First-principles data

According to r²SCAN, oxygen at an interstitial site complexed with oxygen at an interstitial site (O(i)–O(i)) in silicon (charge 0, Cs symmetry, atom: one of the defect's two O, with 2 Si as neighbours) has an angle between two O–Si bonds at the central oxygen atom of 139 deg.